DFT results

At the r2SCAN+rVV10 level, the (11-20) surface plane of rhombohedral Ag1 Al2 Ni1 in R-3m (7.0 Å thick film) shows a density of states within about 0.2 eV of the Fermi level of 0.580 states/eV per atom.

According to DFT-r2SCAN, the (001) surface of FeB-type TiSi in Pnma (5.0 Å film) has a density of states within about 0.2 eV of the Fermi level of 1.108 states/eV per atom.

At the WC level, the (11-20) surface plane of hexagonal Cd1 Pb1 in P-6m2 (8.5 Å thick film) (remark: doubtful) shows a density of states within about 0.2 eV of the Fermi level of 0.487 states/eV per atom.

At the BLYP level, hexagonal N1 V1 in P6_3mc shows a density of states within about 0.2 eV of the Fermi level of 0.615 states/eV per atom and a mean Fermi velocity of 2.095 10⁵ m/s.

At the DFT-PBE level, the (111) surface plane of bcc K (12.2 Å thick film) shows a density of states within about 0.2 eV of the Fermi level of 0.768 states/eV per atom.

According to DFT-PBE, the (010) surface plane of orthorhombic Bi1 F2 N2 V1 in Cmmm (15.1 Å thick film) has a density of states within about 0.2 eV of the Fermi level of 0.554 states/eV per atom, a spin polarisation near the Fermi level of 44.55 % and a largest spin moment on one atom of 0.795 μB.

At the DFT-PBE level, the (11-20) surface plane of hexagonal Bi1 Cu1 in P6_3/mmc (8.8 Å thick film) shows a density of states within about 0.2 eV of the Fermi level of 0.334 states/eV per atom.

According to DFT-PBE, the (010) surface plane of orthorhombic Hf1 In1 in Pnma (6.1 Å thick film) has a density of states within about 0.2 eV of the Fermi level of 1.109 states/eV per atom.

At the DFT-PBE level, the (0001) surface plane of hexagonal close-packed Zn (12.4 Å thick film) shows a density of states within about 0.2 eV of the Fermi level of 0.228 states/eV per atom.

According to DFT (LDA), a (110) film of CoNiAl2 (about 10 Å thick) has a density of states within about 0.2 eV of the Fermi level of 0.612 states/eV per atom, a spin polarisation near the Fermi level of 0.81 % and a largest spin moment on one atom of 0.029 μB.

According to DFT-PBE, tetragonal Bi1 Hf1 Pt1 in I4mm has a density of states within about 0.2 eV of the Fermi level of 0.460 states/eV per atom, a mean Fermi velocity of 6.327 10⁵ m/s, a shear modulus (Hill average) of 30.38 GPa, a Young's modulus (Hill average) of 81.34 GPa, an elastic constant C11 of 155.9 GPa and an elastic constant C12 of 64.89 GPa.

At the DFT-PBEsol level, a (001)-oriented slab of C1 Ta1 (thickness ~9 Å, Hf replacing the outermost Ta atoms) shows a density of states within about 0.2 eV of the Fermi level of 0.255 states/eV per atom.

At the DFT-PBEsol level, orthorhombic IrSi shows a density of states within about 0.2 eV of the Fermi level of 0.398 states/eV per atom.

At the WC level, the (110) surface of L10 CoPt in P4/mmm (9.5 Å film) shows a density of states within about 0.2 eV of the Fermi level of 1.436 states/eV per atom, a spin polarisation near the Fermi level of -69.80 % and a largest spin moment on one atom of 2.090 μB.

At the DFT-PBEsol level, the (010) surface of ZrHfSi2 in P21/m (7.5 Å film) shows a density of states within about 0.2 eV of the Fermi level of 0.463 states/eV per atom.

According to DFT-PBE, the (010) surface plane of monoclinic H1 Mo1 V1 in Cm (4.7 Å thick film) has a density of states within about 0.2 eV of the Fermi level of 0.888 states/eV per atom.